First-principles data

Compound & Space group & System & Theory & Remark & Result & measured \\
\hline
tetragonal SnZn$_3$Cu$_2$Ni$_2$ & P$\bar{4}$m2 & (112) surface & DFT-r2SCAN & - & ΔE$_{ads}$ of undissociated H$_2$ at the r²SCAN level -0.18 eV & - \\
cubic WSc$_6$N$_8$ & Fm$\bar{3}$m & (111) surface & DFT-r2SCAN & - & surface energy σ 2.35 J m-2 & - \\
orthorhombic ScCu$_3$O$_6$ & Cmmm & - & r2SCAN+U+rVV10 & - & largest site-resolved magnetic moment 0.94 μ_B; volume magnetization μ$_{0M}$ 0.00 T; min(E$_{non}$-FM) − E$_{FM}$ -48 meV per magnetic atom & - \\
rhombohedral Zr$_2$B$_3$H & R$\bar{3}$m & - & DFT-r2SCAN & - & total magnetic moment per atom 0.00 μ_B/atom & - \\
monoclinic Al$_2$Te$_3$ & Cc & - & DFT-HSE06 & - & calculated bandgap 2.12 eV & Al2Te3 (phase not stated): band gap 2.5 eV \\
cubic WV$_3$ & Fm$\bar{3}$m & - & DFT-r2SCAN & - & ΔH$_f$ -0.05 eV atom⁻¹ & - \\
K4Ge2Te & Fd-3m & - & r2SCAN+rVV10 & - & volume 41.2 Å3/atom & - \\
RuRhGe3 & P-4c2 & (112) surface & DFT-r2SCAN & - & work function Φ 4.60 eV & - \\
Hf3Sn & P63/mmc & - & DFT-PBEsol & - & crystal density 12.98 g/cm3; ΔE vs. competing phases 12 meV atom⁻¹; total DOS at the Fermi energy 0.70 per eV per atom & - \\
trigonal Be$_2$SrP$_2$ & P$\bar{3}$m1 & - & r2SCAN+rVV10 & - & modulus of elasticity in shear 60 GPa; E-modulus 143 GPa & - \\
monoclinic Be$_4$MgTeSe$_4$ & P2$_1$ & - & DFT-HSE06 & - & calculated bandgap 3.92 eV & - \\
hexagonal NbTaS$_3$ & P6$_3$22 & - & DFT-r2SCAN & - & largest site-resolved magnetic moment 1.12 μ_B; volume magnetization μ$_{0M}$ 0.00 T; min(E$_{non}$-FM) − E$_{FM}$ -18 meV per magnetic atom & - \\
VB3 & C2/m & (001) surface & DFT-r2SCAN & - & surface energy σ 1.64 J m-2 & - \\
orthorhombic RuLa$_2$ & Pnma & (001) surface & DFT-r2SCAN & on (001), C next to La, H to La and Ru & ΔE‡_diss from CH$_4$(g) (r²SCAN) 0.74 eV; kinetic barrier to dissociation of surface-bound CH$_4$ with the r2SCAN meta-GGA 0.85 eV; transition-state energy E$_{TS}$ for dissociative adsorption of CH$_4$ (r²SCAN) 0.74 eV; DFT-r2SCAN energy of side-by-side CH$_4$ dissociation products -0.41 eV & - \\
monoclinic Ta$_2$CoTe$_6$ & C2/m & - & r2SCAN+rVV10 & the magnetic order is undecided & largest site-resolved magnetic moment 1.02 μ_B; volume magnetization μ$_{0M}$ 0.00 T; magnitude of the spin polarization at the Fermi level 0.00 %; min(E$_{non}$-FM) − E$_{FM}$ -2.4 meV per magnetic atom & - \\
rhombohedral Zn$_2$Ru$_4$Si$_3$ & R$\bar{3}$m & - & DFT-r2SCAN & - & modulus of elasticity in shear 75 GPa; E-modulus 200 GPa & - \\
rhombohedral TiCuS$_2$ & R3m & - & DFT-r2SCAN & the magnetic order is undecided & largest site-resolved magnetic moment 0.18 μ_B; volume magnetization μ$_{0M}$ 0.04 T; min(E$_{non}$-FM) − E$_{FM}$ 0.0 meV per magnetic atom & - \\
monoclinic SnMg$_2$SiP$_4$ & Pc & - & DFT-HSE06 & - & calculated bandgap 2.37 eV & - \\
tetragonal Rh$_2$Ni$_4$Ac$_3$B$_6$C$_3$ & I4/mmm & - & DFT-PBEsol & - & modulus of elasticity in shear 72 GPa; E-modulus 191 GPa & - \\
Si3C5 & P-43m & - & r2SCAN+rVV10 & - & volume 9.1 Å3/atom & - \\
rhombohedral Co$_3$Ge$_2$ & R$\bar{3}$m & (02$\bar{2}$1) surface & DFT-r2SCAN & - & surface energy σ 1.49 J m-2 & - \\
triclinic Al$_2$In$_2$Zn$_3$CdAs$_4$S$_4$ & P1 & - & G0W0 with spin-orbit coupling & - & calculated bandgap 2.31 eV & - \\
trigonal TiZr$_2$C$_2$ & P$\bar{3}$m1 & - & r2SCAN+rVV10 & - & compression modulus 153 GPa & - \\
monoclinic Ga$_2$Ag$_2$TeSe$_3$ & C2 & - & r2SCAN+rVV10 & - & calculated E$_g$^dir 0.82 eV & - \\